| Compound | Space group | Functional | Remark | Mixing energy relative to SeO2 and TeO2 in the Pmc21 structure [meV atom⁻¹] |
|---|---|---|---|---|
| Te3SeO8 | Pm | DFT (PBEsol) | doubtful: it includes the strain energy of another functional's geometry | 0.438 |
| TeSe3O8 | Pm | r2SCAN+D3(BJ) | doubtful: the cell and its end members may not have kept one structure | -0.069 |
| TeSeO4 | Pmc2_1 | DFT-LDA | doubtful: it includes the strain energy of another functional's geometry | -10.23 |